First-principles data

According to DD-RSH-CAM, Pd_Rb in Rb2Pd3Se4 (space group Fddd, No. 70) has an E(+1/0) - E_VBM of 0.05 eV, an E_CBM - E(+1/0) of 2.01 eV, an E(0/-1) - E_VBM of 1.07 eV and an E_CBM - E(0/-1) of 0.99 eV. At the DD-RSH-CAM level, Mo_i in galena (lead sulphide) (space group Fm-3m, No. 225) shows an E(+4/+3) - E_VBM of 0.22 eV, an E_CBM - E(+4/+3) of 0.35 eV, an E(+3/+2) - E_VBM of 0.46 eV and an E_CBM - E(+3/+2) of 0.11 eV. At the DD-RSH-CAM level, V_Se in AgScSe2 (space group P-3m1, No. 164) (remark: further charges may be stable) shows an E(+2/0) - E_VBM of 0.73 eV and an E_CBM - E(+2/0) of 0.99 eV. At the r²SCAN with HSE06 band edges level, N on O's site in wadsleyite (Mg2SiO4) (space group Imma) (site 8h at 0 0.01 0.26) shows an E(+1/0) - E_VBM of 1.39 eV and an E_CBM - E(+1/0) of 5.24 eV. According to HSE, In_Sn in Ag2SnGeS4 (space group Pmn21, No. 31) has an E(+1/0) - E_VBM of 0.77 eV, an E_CBM - E(+1/0) of 1.42 eV, an E(0/-1) - E_VBM of 0.94 eV and an E_CBM - E(0/-1) of 1.25 eV. According to r²SCAN with HSE06 band edges, Nb on Ti's site in LiTiF5 (space group C2/c) (remark: further charges may be stable) has an E(+1/0) - E_VBM of 5.46 eV and an E_CBM - E(+1/0) of 0.92 eV. According to HSE, V_Sr in Ba3SrSb2O9 (space group P-1, No. 2) (1b site (0, 0, 0.5)) has an E(+3/+2) - E_VBM of 0.84 eV, an E_CBM - E(+3/+2) of 4.28 eV, an E(+2/+1) - E_VBM of 0.88 eV and an E_CBM - E(+2/+1) of 4.25 eV. According to r²SCAN with HSE06 band edges, C on O's site in β-Zn2P2O7 (space group C2/m) (site 2c at 0 0 0.5) has an E(+2/+1) - E_VBM of 1.24 eV. At the r²SCAN with HSE06 band edges level, Nb_Sn in BaSnF6 (barium hexafluorostannate) (space group R-3, No. 148) shows an E(+1/0) - E_VBM of 5.99 eV, an E_CBM - E(+1/0) of 1.86 eV and an E_CBM - E(0/-1) of 1.02 eV. At the DD-RSH-CAM level, Nb_Ti in Cu2TiSe3 (space group C2/m, No. 12) (remark: further charges may be stable) shows an E(+1/0) - E_VBM of 0.39 eV and an E_CBM - E(+1/0) of 0.55 eV. According to r²SCAN, Ni_Si in amorphous SiO (atomic ratio Si:O = 33.3:66.7) (avg. over sites) (remark: the same calculation in HSE06 failed its lab check; a learned potential made the glass) has an E(+1/0) - E_VBM of -0.02 eV. According to HSE, Mg_i in MgZnSe2 (space group Pmn21, No. 31) has an E(+2/0) - E_VBM of 2.05 eV and an E_CBM - E(+2/0) of 0.95 eV. At the HSE level, As_i in chalcopyrite cadmium silicon diarsenide shows an E(+1/0) - E_VBM of 0.96 eV, an E_CBM - E(+1/0) of 0.47 eV, an E(0/-1) - E_VBM of 1.06 eV and an E_CBM - E(0/-1) of 0.37 eV. According to HSE, B_i in B2CS (space group I-42d, No. 122) (remark: further charges may be stable) has an E(+1/0) - E_VBM of 1.29 eV and an E_CBM - E(+1/0) of 0.93 eV. According to HSE, In on Sn's site in Zr3Sn2Se8 (space group C2/m) (remark: further charges may be stable) has an E(+1/-1) - E_VBM of 0.49 eV and an E_CBM - E(+1/-1) of 0.41 eV. According to HSE, V_Ga in CuHg2GaS4 (space group I-4, No. 82) has an E(+3/+2) - E_VBM of 0.13 eV and an E_CBM - E(+3/+2) of 0.85 eV. According to r²SCAN with HSE06 band edges, Br_Ge in diamond-cubic germanium has an E(+1/0) - E_VBM of 0.40 eV and an E_CBM - E(+1/0) of 0.37 eV. According to HSE, V_Sn in SnGeS3 (space group P21/c, No. 14) (remark: further charges may be stable) has an E(+2/0) - E_VBM of 0.24 eV and an E(0/-2) - E_VBM of 0.51 eV. At the r²SCAN with HSE06 band edges level, Re_Zn in ZnInGaO4 (IGZO) (space group R3m, No. 160) shows an E(+4/+3) - E_VBM of 1.25 eV, an E_CBM - E(+4/+3) of 1.75 eV, an E(+3/+2) - E_VBM of 2.75 eV and an E_CBM - E(+3/+2) of 0.26 eV. At the DD-RSH-CAM level, H_i in Ga2SbAs (space group I-42d, No. 122) shows an E(+1/-1) - E_VBM of 0.58 eV and an E_CBM - E(+1/-1) of 0.63 eV. According to HSE, Ag_i in SrAgP (space group P63/mmc, No. 194) (remark: further charges may be stable) has an E(+1/-1) - E_VBM of 0.26 eV and an E_CBM - E(+1/-1) of 0.63 eV. According to r²SCAN with HSE06 band edges, V_Nb in Sr2GaNbO6 (space group I4/m, No. 87) has an E(0/-1) - E_VBM of 1.71 eV and an E_CBM - E(0/-1) of 3.25 eV. According to r²SCAN+rVV10 with HSE06 band edges, O_i in ZrMo2O8 (zirconium(IV) molybdate) (space group C2/m, No. 12) has an E(+4/+3) - E_VBM of 0.47 eV and an E(+3/+2) - E_VBM of 0.87 eV. At the r²SCAN with HSE06 band edges level, Co on Li's site in LiVO2(TeO3) (space group P212121) (remark: further charges may be stable) shows an E(+2/+1) - E_VBM of 1.02 eV, an E_CBM - E(+2/+1) of 3.00 eV, an E(+1/0) - E_VBM of 2.74 eV and an E_CBM - E(+1/0) of 1.28 eV. According to r²SCAN+rVV10 with HSE06 band edges, O on Br's site in ZrNBr (space group R-3m) has an E(+1/0) - E_VBM of 0.08 eV. According to HSE, N on O's site in amorphous In2O3 (mean over sites) (remark: this method failed its lab check; a learned potential made the glass) has an E(+1/0) - E_VBM of 1.94 eV, an E_CBM - E(+1/0) of 0.18 eV, an E(0/-1) - E_VBM of 1.55 eV, an E_CBM - E(0/-1) of 0.57 eV, an E(+1/-1) - E_VBM of 1.74 eV and an E_CBM - E(+1/-1) of 0.38 eV. According to HSE, Sn vacancy in RhSnS (space group P21/c) (remark: further charges may be stable) has an E(0/-1) - E_VBM of 0.13 eV and an E_CBM - E(0/-1) of 0.42 eV. At the r²SCAN+rVV10 with HSE06 band edges level, interstitial Cd in MgCd4S5 (space group R3m) (remark: further charges may be stable) shows an E(+2/+1) - E_VBM of 2.24 eV, an E_CBM - E(+2/+1) of 0.15 eV, an E(+1/0) - E_VBM of 2.35 eV and an E_CBM - E(+1/0) of 0.04 eV. At the r²SCAN with HSE06 band edges level, O_i in xenotime-type scandium orthoarsenate (remark: further charges may be stable) shows an E(+3/+2) - E_VBM of 0.11 eV. According to HSE, As vacancy in Bi2AsS2 (space group C2/m) has an E(+1/0) - E_VBM of 0.49 eV, an E_CBM - E(+1/0) of 0.19 eV, an E(0/-1) - E_VBM of 0.49 eV and an E_CBM - E(0/-1) of 0.19 eV. At the HSE level, Ni_Cu in BiCuPdSe3 (space group P212121, No. 19) shows an E(+1/0) - E_VBM of 0.68 eV and an E_CBM - E(+1/0) of 0.32 eV. According to r²SCAN with HSE06 band edges, Mn_Li in LiBa2ReN4 (space group P21/m, No. 11) (remark: further charges may be stable) has an E(+3/+2) - E_VBM of 0.42 eV, an E(+2/+1) - E_VBM of 0.54 eV and an E_CBM - E(+1/0) of 0.17 eV.